First-principles data

With DFT-r2SCAN, we obtain for Cu2PO4F [C2/c] (T = 300 K) a median group velocity vg of the heat carriers of 1.9 km/s. With DFT-r2SCAN, we obtain for NbLuO4 [C2/m] (T = 600 K) a median vg of heat-carrying phonons along the κ_max direction of 2.5 km/s and a median heat-carrier lifetime in the most thermally conductive direction of 0.70 ps.